r2SCAN+SOC gives Cu2Pt2AsPS4 (#8) (at 12 GPa) a volume of 15.7 Å³ per atom. PBEsol predicts that GeSi13 (#160) has a volume of 20.2 Å³ per atom. PBEsol gives Ga2Li2Se3Te (#5) a volume of 24.4 Å³ per atom. vdW-DF-cx predicts that ZnLa2O2 (#139) has a volume of 21.3 Å³ per atom.